DFT results

Crystal; Space group; Case; Theory; Result
CaAl2O4; P63; (10-10) surface; r2SCAN; surface energy 1.65 J/m2
monoclinic K8Zn4Ge4O15(O2); P2_1; -; r2SCAN; "shear modulus 26 GPa; Young's modulus 68 GPa"
Hg3CdSn4(BO3)8; R-3; -; r²SCAN+rVV10; bulk modulus 152 GPa
Ca15Mg6Sb4As2S12; P3; -; HSE06; computed band gap 1.55 eV
Gd2W4O15; P21/c; -; r²SCAN+rVV10; bulk modulus 49 GPa
(0 1 1) orthorhombic Zn2PI surface; Pna2_1; -; r²SCAN+rVV10; surface energy 0.47 J/m2
EuMg3(BF4)8; C2/m; -; r²SCAN+rVV10; formation energy -3.33 eV/atom
SrNb2O4; Pnma; -; r2SCAN; "shear modulus 86 GPa; Young's modulus 222 GPa"